DFT results

At the r²SCAN+rVV10 level, anti-Ruddlesden-Popper Ba4Sb2O (I4/mmm) shows an E_f of -1.8 eV/atom.
According to r²SCAN+rVV10, LiAg2I3 (Cmme, orthorhombic) has an E_f of -0.6 eV/atom.